DFT results

MACE-MPA-0 (machine-learned potential) predicts that Ni3Ag3Ga2 [Pmmm, no. 47] (on the lattice of Ni3Cu3Ga2) has a bulk modulus of 304 GPa.